{"formula": "nitrogen-on-oxygen substitutional defect in amorphous indium-gallium-zinc oxide (In:Ga:Zn molar ratio of 1:4:1)", "case": "at an O site originally bonded to Ga at 1.83 Å, Ga at 1.92 Å, Ga at 2.15 Å", "xc": "r2SCAN", "remark": "a learned potential made the glass; not checked against measurements, and a related check on crystals missed; one site in one model", "V_O filling energy per ½N2 (charge 0 vacant, -1 occupied, ε_F at the CBM, negative if energy is released) [eV]": -0.45, "V_O filling energy per ½N2 (charge +2 vacant, -1 occupied, ε_F at the CBM, negative if energy is released) [eV]": -0.36}
{"formula": "fluorine-on-oxygen substitutional defect in amorphous indium-gallium-zinc oxide (In:Ga:Zn molar ratio of 5:1:3)", "case": "at an O site originally bonded to Zn at 1.91 Å, Zn at 1.98 Å, In at 2.16 Å, In at 2.23 Å", "xc": "r2SCAN", "remark": "a learned potential made the glass; not checked against measurements; one site in one model", "V_O filling energy per ½F2 (charge 0 vacant, +1 occupied, ε_F at the CBM, negative if energy is released) [eV]": -4.69, "V_O filling energy per ½F2 (charge +2 vacant, +1 occupied, ε_F at the CBM, negative if energy is released) [eV]": -3.55}
{"formula": "amorphous InGaZnO4 with one O atom replaced by F", "case": "at an O site originally bonded to Ga at 1.85 Å, Ga at 1.86 Å, Zn at 2.11 Å", "xc": "HSE06", "remark": "a learned potential made the glass; not checked against measurements; one site in one model", "V_O filling energy per ½F2 (charge 0 vacant, +1 occupied, ε_F at the CBM, negative if energy is released) [eV]": -4.47, "V_O filling energy per ½F2 (charge +2 vacant, +1 occupied, ε_F at the CBM, negative if energy is released) [eV]": -4.62}
{"formula": "F on O's site in amorphous Ga-Zn oxide (Ga:Zn = 1:1)", "case": "at an O site originally bonded to Ga at 1.92 Å, Ga at 1.96 Å, Zn at 2.00 Å, Zn at 2.21 Å", "xc": "HSE06 (relaxed in HSE06)", "remark": "a learned potential made the glass; not checked against measurements; one site in one model", "V_O filling energy per ½F2 (charge 0 vacant, +1 occupied, ε_F at the CBM, negative if energy is released) [eV]": -4.53, "V_O filling energy per ½F2 (charge +2 vacant, +1 occupied, ε_F at the CBM, negative if energy is released) [eV]": -5.43}
{"formula": "F on O's site in amorphous In-Ga-Zn oxide (In:Ga:Zn = 1:1:2)", "case": "mean over 3 sites with 2 Ga + 1 Zn around the replaced O", "xc": "HSE06", "remark": "a learned potential made the glass; not checked against measurements", "V_O filling energy per ½F2 (charge +2 vacant, +1 occupied, ε_F at the CBM, negative if energy is released) [eV]": -4.35}
{"formula": "fluorine-on-oxygen substitutional defect in amorphous indium-gallium-zinc oxide (In:Ga:Zn molar ratio of 4:2:3)", "case": "at an O site originally bonded to Ga at 1.88 Å, Zn at 2.05 Å, Zn at 2.06 Å, In at 2.41 Å", "xc": "HSE06 (relaxed in HSE06)", "remark": "a learned potential made the glass; not checked against measurements; one site in one model", "V_O filling energy per ½F2 (charge 0 vacant, +1 occupied, ε_F at the CBM, negative if energy is released) [eV]": -4.32, "V_O filling energy per ½F2 (charge +2 vacant, +1 occupied, ε_F at the CBM, negative if energy is released) [eV]": -4.84}
{"formula": "N on O's site in amorphous In-Ga oxide (In:Ga = 1:2)", "case": "at an O site originally bonded to Ga at 1.79 Å, Ga at 1.83 Å", "xc": "DD-PBE0", "remark": "a learned potential made the glass; not checked against measurements, and a related check on crystals missed; one site in one model", "V_O filling energy per ½N2 (charge 0 vacant, -1 occupied, ε_F at the CBM, negative if energy is released) [eV]": 0.29, "V_O filling energy per ½N2 (charge +2 vacant, -1 occupied, ε_F at the CBM, negative if energy is released) [eV]": -3.04}
{"formula": "substitutional N on the O site in amorphous In-Zn-O (In:Zn = 1:2)", "case": "at an O site originally bonded to Zn at 1.88 Å, Zn at 1.92 Å, Zn at 1.94 Å, Zn at 2.12 Å", "xc": "r2SCAN", "remark": "a learned potential made the glass; not checked against measurements, and a related check on crystals missed; one site in one model; in a larger cell the conduction band may take its electrons", "V_O filling energy per ½N2 (charge 0 vacant, -1 occupied, ε_F at the CBM, negative if energy is released) [eV]": 1.10, "V_O filling energy per ½N2 (charge +2 vacant, -1 occupied, ε_F at the CBM, negative if energy is released) [eV]": 2.16}